First-principles data

r2SCAN predicts that the (10-10) surface of Al3As2Sb (P6_3mc, #186) (thickness t = 10.7 Å) has an ionization energy of 4.95 eV. r2SCAN gives an ultrathin sheet of ZnSn4MgO6 (Cm, #8) (layer count 1) (remark: doubtful) an ionization energy of 5.31 eV.